La2YO2 (space group I4/mmm, #139) by MACE-MPA-0 (machine-learned potential) (remark: without LO-TO splitting) -> highest phonon wavenumber at q = 0 (without LO–TO splitting) 382 1/cm
BaRh3Ge2 (space group P6/mmm, #191) by PET-OMAD-S (machine-learned potential) (remark: without LO-TO splitting) -> highest phonon wavenumber at q = 0 (without LO–TO splitting) 249 1/cm
Ti2Rh4NiPd (space group Cmmm, #65) by PET-OMat-S (machine-learned potential) (remark: without LO-TO splitting) -> highest phonon wavenumber at q = 0 (without LO–TO splitting) 243 1/cm
Mg2ZnAl (space group Amm2) by PET-OMat-S (machine-learned potential) (remark: without LO-TO splitting) -> highest phonon wavenumber at q = 0 (without LO–TO splitting) 285 1/cm
KScTe2 (space group R-3m, #166) by PET-OMat-S (machine-learned potential) (remark: without LO-TO splitting) -> highest phonon wavenumber at q = 0 (without LO–TO splitting) 225 1/cm
Lu3O8 (space group P-62m, #189) by GGA-PBEsol (remark: without LO-TO splitting) -> highest phonon wavenumber at q = 0 (without LO–TO splitting) 505 1/cm
ordered In0.4Ga0.2Al0.4Sb (space group I-4m2, #119) by PET-OMAD-S (machine-learned potential) (remark: without LO-TO splitting) -> highest phonon wavenumber at q = 0 (without LO–TO splitting) 315 1/cm
YGa3 (space group Pm-3m, #221), with the lattice vectors of YPt3 by PET-OMAD-S (machine-learned potential) (remark: without LO-TO splitting) -> highest phonon wavenumber at q = 0 (without LO–TO splitting) 247 1/cm
LiClF6 (space group R-3, #148) by PET-MAD-S 1.6+D3(BJ) (machine-learned potential) (remark: without LO-TO splitting) -> highest phonon wavenumber at q = 0 (without LO–TO splitting) 663 1/cm
Nb2MnAu9 (space group P4/mmm, #123) by GGA-PBEsol (remark: without LO-TO splitting) -> highest phonon wavenumber at q = 0 (without LO–TO splitting) 157 1/cm
Ba2GaTaO6 (space group Fm-3m, #225) by PET-MAD-S 1.6 (machine-learned potential) (remark: without LO-TO splitting) -> highest phonon wavenumber at q = 0 (without LO–TO splitting) 783 1/cm
MnCu2Ga (space group Fm-3m, #225), Fm-3m starting geometry by GGA-PBEsol (remark: without LO-TO splitting) -> highest phonon wavenumber at q = 0 (without LO–TO splitting) 233 1/cm